First-principles data

[HSE06] C, Si substituting for C in a sheet, 1 in 32 (remark: doubtful): E_vac − E_CBM = 4.34 eV
[RPBE] AlNaSi(100) surface in #129, 8.2 Å thin film: E_vac − E_CBM = 3.12 eV
[PBEsol] Pb₃S₂Se(101̄0) surface in #164, 7.3 Å thin film: E_vac − E_CBM = 4.21 eV
[PBE+U] ilmenite-type zinc metatitanate(0001) surface in #148, 4.6 Å thin film: E_vac − E_CBM = 2.46 eV
[PBE] monoclinic HfO2 in P21/c, (010) surface, 5.2 Å film (remark: doubtful: the cell's symmetry or starting geometry may have kept it from a lower structure): E_vac − E_CBM = 1.92 eV; vs lab value: HfO2 (phase not stated): electron affinity 2.7 eV
[HSE06@PBE] AuC₄IrRb₄(112̄0) surface in #164, 5.5 Å thin film (remark: doubtful: the k-mesh, or the interpolation on it, may be too coarse): E_vac − E_CBM = 1.09 eV
[MS2] BiSbSe₃ in #160, nanosheet, 1-layer-thick film (remark: doubtful): E_vac − E_CBM = 4.85 eV
[PBEsol] polar orthorhombic zirconium dioxide(100) surface, 5.3 Å thin film (remark: doubtful: a label or description may not fit the structure that was computed): E_vac − E_CBM = 3.61 eV; vs lab value: ZrO2 (phase not stated): electron affinity 2.07 eV
[LDA] lanthanum yttrium oxide(010) surface in #11, 3.8 Å thin film: E_vac − E_CBM = 1.82 eV
[HSE06+D3(BJ)-ATM] In4GaP5 in R3m, (11-20) surface, 8.2 Å film: E_vac − E_CBM = 3.66 eV
[LDA] ordered In₀.₅Al₀.₅P₀.₂₅As₀.₇₅(010) surface in #8, 8.2 Å thin film: E_vac − E_CBM = 4.28 eV
[r2SCAN] rutile GeO2 in P42/mnm, (100) surface, 6.6 Å film: E_vac − E_CBM = 5.75 eV